Computed values

non-crystalline In–Ga–Zn oxide with [In]:[Ga]:[Zn] = 10:1:1, In atom (bonded to 4 O; 3.83 Å from the defect) at interstitial H (charge +1; as a hydroxyl; nearest metals Zn at 2.2 Å, In at 2.6 Å, In at 2.7 Å, In at 2.8 Å and In at 2.9 Å) by DFT (r2SCAN) (remark: such values missed their lab check, which had only other elements; a learned potential made the glass) → QCC C_Q for In-115 -144 MHz, ηQ 0.52
amorphous InGaZnO4 (cooled at 3 K/ps), In atom (bonded to 6 O at 2.11 to 2.39 Å), defect-free, quenched sample 3 by HSE06 on r²SCAN geometries (remark: such values missed their lab check, which had only other elements; a learned potential made the glass; the sign means little, as η is near 1) → QCC C_Q for In-115 212 MHz
amorphous ternary oxide containing indium and zinc in a mole ratio of 1 to 1, In atom (bonded to 5 O and 1 H; to 5 O without the defect; 1.88 Å from the defect) at interstitial H (charge -1; as H on metal; nearest metals Zn at 1.7 Å, In at 1.9 Å, Zn at 2.5 Å, Zn at 3.2 Å and In at 3.3 Å) by DFT (r2SCAN) (remark: such values missed their lab check, which had only other elements; a learned potential made the glass; usually not the lowest form at this charge) → QCC C_Q for In-115 -223 MHz, ηQ 0.51
amorphous ternary oxide containing indium and gallium in a mole ratio of 1 to 1, In atom (bonded to 6 O at 2.05 to 2.39 Å), pristine, quenched model 2 by r²SCAN with semicore states (remark: such values missed their lab check, which had only other elements; a learned potential made the glass) → QCC C_Q for In-115 -329 MHz